Computed values

Zr6N5 (space group C2/m); RPBE; H adsorption energy (RPBE): -0.476 eV
L12 CoPt3, (111) slab; RPBE; H adsorption energy (RPBE): -0.28 eV
Ni3Se8 (space group R-3), (10-11) slab; RPBE; H adsorption energy (RPBE): 0.055 eV; RPBE Ead(CO): -0.24 eV; E_ads(H) − E_ads(CO) (RPBE): 0.29 eV
Pt3Ge2 (space group Pnma); RPBE; H adsorption energy (RPBE): -0.22 eV; ΔE_H* − ΔE_S* (RPBE): 0.21 eV
Cd4BeTe5 (space group I-4), (210) slab; RPBE (remark: relaxed again to a volume 9% larger than its try's); H adsorption energy (RPBE): 1.56 eV
Zr3Bi2Te (space group Cmcm), (010) surface; RPBE; H adsorption energy (RPBE): -0.89 eV; RPBE Ead(OH): -2.02 eV; E_ads(H) − E_ads(OH) (RPBE): 1.13 eV
Ti4As3 (space group I-43d), (310) slab, slab: large; RPBE; H adsorption energy (RPBE): -0.821 eV; RPBE Ead(CO): -2.06 eV; E_ads(H) − E_ads(CO) (RPBE): 1.24 eV
YHgCd2 (space group Cmcm), (010) surface; RPBE; H adsorption energy (RPBE): 0.17 eV
YAlSi (space group Cmcm), (130) surface; RPBE; H adsorption energy (RPBE): -0.11 eV
Fe2AlB2 (space group Cmmm), (111) slab; RPBE; H adsorption energy (RPBE): -0.351 eV
Ti2Mo (space group I4/mmm), (001) slab; RPBE; H adsorption energy (RPBE): -0.66 eV; RPBE Ead(OH): -1.515 eV; E_ads(H) − E_ads(OH) (RPBE): 0.85 eV
Nb5CuSn3 (space group P63/mcm), (10-10) slab; RPBE; H adsorption energy (RPBE): -0.84 eV; RPBE Ead(OH): -1.26 eV; E_ads(H) − E_ads(OH) (RPBE): 0.42 eV
Mn3N (space group P6322), (11-21) surface; RPBE; H adsorption energy (RPBE): -0.63 eV; RPBE Ead(OH): -0.90 eV; E_ads(H) − E_ads(OH) (RPBE): 0.27 eV
Pt2B (space group P63/mmc), (10-10) slab; RPBE; H adsorption energy (RPBE): -0.33 eV; S adsorption energy (RPBE): -0.831 eV; ΔE_H* − ΔE_S* (RPBE): 0.50 eV
ScCoSn (space group Pnma), (101) slab; RPBE; H adsorption energy (RPBE): -0.80 eV; RPBE Ead(OH): -1.56 eV; E_ads(H) − E_ads(OH) (RPBE): 0.77 eV
PtB (space group R-3m), (01-12) slab; RPBE; H adsorption energy (RPBE): -0.45 eV; S adsorption energy (RPBE): -0.638 eV; ΔE_H* − ΔE_S* (RPBE): 0.19 eV
HfCuGeAs (space group P4/nmm), (001) slab, slab: large; RPBE; H adsorption energy (RPBE): -0.30 eV; Cl adsorption energy (RPBE): -1.06 eV; ΔE_H* − ΔE_Cl* (RPBE): 0.75 eV
Ti2SiN (space group P63/mmc), (10-10) slab; RPBE; H adsorption energy (RPBE): -0.11 eV; S adsorption energy (RPBE): -1.61 eV; ΔE_H* − ΔE_S* (RPBE): 1.51 eV
Heusler Ni2NbGa (space group Fm-3m), (110) slab; RPBE; H adsorption energy (RPBE): -0.72 eV; RPBE Ead(OH): -1.312 eV; E_ads(H) − E_ads(OH) (RPBE): 0.60 eV
Pd7Ag2 (space group P-31m), (0001) surface; RPBE; H adsorption energy (RPBE): -0.53 eV
Bi5S7 (space group C2/m), (001) slab; RPBE (remark: relaxed again to a c axis 9% longer than its try's); H adsorption energy (RPBE): 0.23 eV
La3IrPt (space group C2/m), (001) slab; RPBE; H adsorption energy (RPBE): -0.52 eV; RPBE Ead(CH3): 0.42 eV; E_ads(H) − E_ads(CH3) (RPBE): -0.94 eV
CaNi2O3(O2) (space group Pmmn), (001) surface; RPBE; H adsorption energy (RPBE): -1.14 eV
Zr3ZnGa3 (space group C2/m); RPBE; H adsorption energy (RPBE): -0.358 eV